Simulation summary

We ran DFT-PBE on wurtzite HgS (101̄0) (space group P6₃mc) (7.4 Å slab) and found that its electron affinity (EA) is 4.93 eV.
When HfSnS₄ (space group C2/m) is calculated with SevenNet-0 (machine-learned potential) (remark: doubtful: it includes the strain energy of another functional's geometry), the formation energy per atom is -0.96 eV per atom.